Within r2SCAN+U, CrNbO4 [#109] is found to have an average phonon frequency of the Cr atoms of 304 cm-1, an average phonon frequency of the Nb atoms of 230 cm-1 and an average phonon frequency of the O atoms of 456 cm-1.
GdBi2O4I [P4/mmm] was studied in DFT (r2SCAN), where its average phonon frequency of the Gd atoms equals 127 cm-1, its average phonon frequency of the Bi atoms equals 110 cm-1, its average phonon frequency of the O atoms equals 376 cm-1 and its average phonon frequency of the I atoms equals 71 cm-1.
CdAl4As4Se [#160] was studied in DFT (r2SCAN), where its average phonon frequency of the Cd atoms equals 103 cm-1, its average phonon frequency of the Al atoms equals 302 cm-1, its average phonon frequency of the As atoms equals 173 cm-1 and its average phonon frequency of the Se atoms equals 154 cm-1.
Within DFT (r2SCAN), LuSF [#166] is found to have an average phonon frequency of the Lu atoms of 112 cm-1, an average phonon frequency of the S atoms of 247 cm-1 and an average phonon frequency of the F atoms of 300 cm-1.
Ag2HgSiTe2Se2 [C2] was studied in r2SCAN+rVV10, where its average phonon frequency of the Ag atoms equals 75 cm-1, its average phonon frequency of the Hg atoms equals 53 cm-1, its average phonon frequency of the Si atoms equals 329 cm-1, its average phonon frequency of the Te atoms equals 110 cm-1 and its average phonon frequency of the Se atoms equals 145 cm-1.
YAuGe [#186] was studied in DFT (r2SCAN), where its average phonon frequency of the Y atoms equals 134 cm-1, its average phonon frequency of the Au atoms equals 78 cm-1 and its average phonon frequency of the Ge atoms equals 162 cm-1.
Within r2SCAN+U, ZnMn2O6 [#162] is found to have a first moment of the normalized phonon density of states of 365 cm-1, a Debye temperature θ_D from the average phonon frequency of 700 K, a widest phononic band gap of 45 cm-1, a vibrational zero-point energy of 67.9 meV per atom and a c_v at 298 K of 0.628 kJ/(kg K).
Within DFT (r2SCAN), TaRu3 [#187] is found to have an average phonon frequency of the Ta atoms of 124 cm-1 and an average phonon frequency of the Ru atoms of 178 cm-1.